{"compound": "NiCuAl₂", "space_group": "P4/mmm, No. 123", "system": "(110) facet, 6.2 Å film", "method": "GGA-PBE", "average DOS within approximately ±0.2 eV of the Fermi level [states/eV per atom]": 0.426}
{"compound": "LiPd2Sn", "space_group": "Fm-3m", "system": "(110) surface, 4.5 Å film", "method": "r²SCAN", "remark": "doubtful", "average DOS within approximately ±0.2 eV of the Fermi level [states/eV per atom]": 0.410}